First-principles data

Formula	Space group	System	Theory	Remark	Result
fluorinated monoclinic HfO2(-111), with 18.3 F per nm²	-	ligand transfer F* + SiCl3(CH3) → Cl* + SiFCl2(CH3), which hands Cl to a top Hf atom (originally bonded to 5 F and 3 O), 1.31 nm² cell	ωB97M-V//r2SCAN+rVV10	r2SCAN+rVV10 missed its lab check on barriers; the starting site has a lower form; the surface is metastable, as it has a lower form	activation barrier (from the adsorbed state) 1.03 eV; transition-state energy (relative to the separated reactants) 0.48 eV; reverse barrier (from the adsorbed products) 0.86 eV
a-Si3N4 surface bearing 4.3 NH2 groups and 4.3 NH groups per nm²	-	reaction N-H* + hexyne → N-(hexyne·H)* (hexyne = 3-hexyne), supercell area 1.16 nm², p_gas = 10 Pa	transition-state theory on ωB97M-V//r2SCAN+rVV10	r2SCAN+rVV10 missed its lab check on sticking probabilities; its edge-sharing tetrahedra may be unusually reactive; one patch of a glass that a learned potential made; the slab has a lower form	log10 of the net rate per site in s⁻¹, ignoring competing reactions (150 °C) -18.3; log10 of the net rate per site in s⁻¹, ignoring competing reactions (250 °C) -15.1; log10 of the net rate per site in s⁻¹, ignoring competing reactions (350 °C) -12.9; log10 of the net rate per site in s⁻¹, ignoring competing reactions (450 °C) -11.3
BHI⁻ + I dissociation channel of electron attachment to an isolated BHI2 molecule	-	-	B2GP-PLYP-D3(BJ)//ωB97X-D3(BJ)	not checked against measurements	thermochemical threshold energy at 0 K 2.48 eV
rutile tin dioxide	#136	V_Sn–F_O, charge -3, atom: O with 2 Sn at 1.92 to 1.95 Å, 2.2 Å from the defect	r²SCAN	-	Bader charge of O (ground state) -1.24 e; change in the Bader charge of O (from the perfect crystal) 0.05 e
isolated system of one neutral carbon atom and one neutral arsenic atom	-	energies in the center-of-mass system, classical scattering by the repulsive branch of the lowest state identified	scalar-relativistic Hartree-Fock	not checked against measurements	momentum-transfer cross section (at 100 eV) 2.33 Å²; momentum-transfer cross section (at 300 eV) 1.26 Å²; momentum-transfer cross section (at 1000 eV) 0.577 Å²; momentum-transfer cross section (at 3000 eV) 0.242 Å²
gaseous PF2	-	name: phosphorus difluoride	ωB97M-V//ωB97X-D3(BJ)	-	P 3p share of the orbital emptied by vertical ionization 82 %; F 2p share of the orbital emptied by vertical ionization 16 %; root-mean-square radius of the orbital emptied by vertical ionization 1.4 Å
*CHNH → *CH + *NH on the Si-terminated (112) facet of tetragonal-phase WSi2	-	-	optB88-vdW//rev-vdW-DF2	not checked against measurements; the surface itself rearranges	reaction energy (each species adsorbed separately) -1.22 eV
a-SiO2 at a surface coverage of 4.1 OH/nm²	-	reaction O-H* + Si2H6 → O-SiH2(SiH3)* + H2 (first ligand exchange), calculated in a cell of 1.45 square nanometers	r2SCAN+rVV10	this method missed its lab check on barriers; one patch of a glass that a learned potential made	activation barrier (from the adsorbed state) 1.57 eV; transition-state energy (relative to the separated reactants) 1.05 eV; reverse barrier (from the adsorbed products) 2.06 eV; overall barrier (largest rise from any state to a later one, desorption included) 1.57 eV